Simulation summary

tetragonal lithium cobalt arsenide LiCoAs (space group P4/nmm), neutral antisite As on the Co sublattice, 24-atom cell, from the pure elements | DFT-PBEsol | formation energy: 1.67 eV
rhombohedral ordered In₀.₅Ga₀.₅AlO₃ (space group R3), neutral antisite Al on the In sublattice, 40-atom cell, from the pure elements | RPBE (remark: doubtful: it includes the strain energy of another functional's geometry) | formation energy: -3.75 eV
orthorhombic ordered Hf₀.₅Zr₀.₅C (space group Pmmn), neutral C vacancy (next to 2 Hf and 4 Zr), 32-atom cell, from the pure elements | DFT-PBEsol | formation energy: 1.23 eV
monoclinic Si₅C₃ (space group Pm), neutral Si vacancy (site 3 of 5), 32-atom cell, Si-rich | PET-OMAD-S (machine-learned potential) | formation energy: 0.12 eV
monoclinic Na₆Cl₅Br (space group C2/m), neutral antisite Br on the Cl sublattice (site 1 of 3), 36-atom cell, from the pure elements | DFT-PBEsol | formation energy: 0.39 eV
monoclinic ordered Sb₂Se₀.₅Te₂.₅ (space group C2/m), neutral Sb vacancy (next to 3 Se and 3 Te), 30-atom cell, from the pure elements | PET-OMat-S+D3(BJ) (machine-learned potential) | formation energy: 1.51 eV
WMo3S4Te4 (space group Pm), neutral Mo vacancy (site 3 of 3), 24-atom cell, from the pure elements | rev-vdW-DF2 | formation energy: 4.21 eV
trigonal HfZrCN (space group P3m1), neutral C vacancy, 36-atom cell, from the pure elements | DFT-PBEsol | formation energy: 0.68 eV
Mo3ReS8 (space group Pmm2), neutral S vacancy (site 2 of 4), 24-atom cell, from the pure elements | DFT-PBE (remark: doubtful: it includes the strain energy of another functional's geometry) | formation energy: 1.41 eV
tetragonal BaIn₄ intermetallic (space group I4/mmm), neutral Ba vacancy, 25-atom cell, Ba-rich | DFT-PBEsol | formation energy: 2.94 eV
niccolite (nickel monoarsenide), neutral As vacancy, 32-atom cell, Ni-rich | DFT-r2SCAN (remark: doubtful: it includes the strain energy of another functional's geometry) | formation energy: 0.91 eV
tetragonal LuBi₂O₄Cl (space group P4/mmm), neutral Bi vacancy, 32-atom cell, from the pure elements | PBE+D4 (remark: doubtful: it includes the strain energy of another functional's geometry) | formation energy: 7.19 eV
ordered Bi₂Se₀.₅Te₂.₅, neutral Te vacancy (site 2 of 3) in a sheet, 20-atom cell, from the pure elements | DFT-PBE (remark: doubtful: it includes the strain energy of another functional's geometry) | formation energy: 1.20 eV
GeSi5N8 (space group R-3m), neutral Ge-on-Si antisite (4-fold site), 28-atom cell, from the pure elements | DFT-r2SCAN (remark: doubtful: it includes the strain energy of another functional's geometry) | formation energy: 2.22 eV
rhombohedral aluminum(III) oxide (Al₂O₃) (space group R3̄), neutral Al vacancy (site 2 of 3), 40-atom cell, Al-rich | DFT-r2SCAN | formation energy: 13.69 eV
tetragonal Ga₂NAs (space group P4̄m2), neutral N self-interstitial, 32-atom cell, from the pure elements | DFT-PBEsol | formation energy: 0.41 eV
trigonal tin(IV) oxide (SnO₂) (space group P3₂21), neutral O vacancy, 27-atom cell, Sn-rich | DFT-PBEsol | formation energy: 0.12 eV
tetragonal ordered NiZnSb₀.₅As₀.₅ (space group P4mm), neutral Sb vacancy, 24-atom cell, from the pure elements | DFT-r2SCAN (remark: doubtful: it includes the strain energy of another functional's geometry) | formation energy: 1.07 eV
hexagonal BiCu intermetallic (space group P6₃/mmc), neutral antisite Cu on the Bi sublattice, 32-atom cell, Bi-rich | MACE-MPA-0 (machine-learned potential) | formation energy: 0.92 eV
monoclinic titanium niobium tantalum carbide TiNb₂TaC₄ (space group P2/m), neutral antisite Ta on the Nb sublattice (site 2 of 2), 32-atom cell, from the pure elements | rev-vdW-DF2 (remark: doubtful: it includes the strain energy of another functional's geometry) | formation energy: -0.08 eV
monoclinic hafnium tin oxide HfSnO₄ (space group Cm), neutral Sn vacancy (site 2 of 2), 36-atom cell, from the pure elements | DFT-r2SCAN (remark: doubtful: it includes the strain energy of another functional's geometry) | formation energy: 12.76 eV
WMoO4 (space group P-6m2), neutral Mo vacancy, 24-atom cell, from the pure elements | DFT (LDA) (remark: doubtful: it includes the strain energy of another functional's geometry) | formation energy: 6.90 eV
trigonal ordered Si₀.₅Ge₀.₅ (space group P3m1), neutral Si vacancy (next to 3 Ge and 1 Si), 24-atom cell, Ge-rich | DFT-PBE (remark: doubtful) | formation energy: 2.36 eV
trigonal Ge₂SiC (space group P3m1), neutral antisite Ge on the Si sublattice (next to 4 C), 32-atom cell, from the pure elements | DFT-PBE (remark: doubtful: it includes the strain energy of another functional's geometry) | formation energy: 0.66 eV
H₂Al₂SO₃, neutral O vacancy (site 3 of 3) in a sheet, 32-atom cell, from the pure elements | MACE-MPA-0 (machine-learned potential) | formation energy: 4.40 eV
MoSeTe (space group P-3m1), neutral F interstitial, 24-atom cell, from the pure elements | DFT (LDA) (remark: doubtful: it includes the strain energy of another functional's geometry) | formation energy: -1.12 eV
trigonal thorium hafnium oxide ThHf₂O₆ (space group P3̄1m), neutral Hf self-interstitial, 27-atom cell, from the pure elements | DFT-r2SCAN | formation energy: 4.01 eV
monoclinic CuAl₇ intermetallic (space group C2/m), neutral antisite Cu on the Al sublattice (site 3 of 4), 32-atom cell, Cu-rich | DFT-PBEsol | formation energy: -0.18 eV
monoclinic ordered CuGaS₁.₅Se₀.₅ (space group C2), neutral antisite Cu on the Ga sublattice, 32-atom cell, from the pure elements | DFT-PBE (remark: doubtful: it includes the strain energy of another functional's geometry) | formation energy: 1.18 eV
hexagonal Na₆GeSe (space group P6̄m2), neutral Na vacancy (11-fold site), 24-atom cell, from the pure elements | DFT-PBEsol | formation energy: 0.03 eV
GeSi2 (space group Cm), neutral Li interstitial, 36-atom cell, Ge-rich | DFT-r2SCAN (remark: doubtful: it includes the strain energy of another functional's geometry) | formation energy: 0.32 eV
rhombohedral magnesium aluminum niobium oxide Mg₂AlNbO₆ (space group R3), neutral Al vacancy, 40-atom cell, from the pure elements | DFT-PBEsol (remark: doubtful: it includes the strain energy of another functional's geometry) | formation energy: 11.92 eV